According to DD-r2SCAN, N on O's site next to Ta on Hf's site in monoclinic HfO2 (P21/c) (on the O site with 4 Hf neighbours at a mean 2.20 Å, net spin 1 μB at charge +1 and 0 μB at charge 0, in a metastable form at charge +1) (remark: one charge is never the lowest (negative U); such values missed their lab check) has a vertical emission energy if radiative (electron capture at charge +1) of 3.49 eV and a vertical photoionization energy (electron release from charge 0) of 6.08 eV.

At the all-electron r2SCAN ΔSCF on r2SCAN+rVV10 geometries level, a C atom (bonded to 3 H and C; one of 2 alike) of gaseous butane (isolated molecule) shows a core-level C 1s binding-energy shift (relative to C bonded to 4 H in gaseous CH4) of -0.37 eV.